We ran r²SCAN on HfNi2Si3 [I4/mmm] and found that its B<sub>0</sub> is 139 GPa. When AcAgOS [P4/nmm] is calculated with r²SCAN, the formation energy is -2.22 eV/atom.